Computed values

According to GGA-PBEsol, the point defect Asᵢ⁰ in Ga₃NPAs (P3m1, no. 156) (36-atom simulation cell, with respect to the elemental phases) (remark: doubtful: the cells may differ in a second way, such as a distortion that only some of them made, so their differences needn't come from the stated change) has a formation energy of -0.07 eV.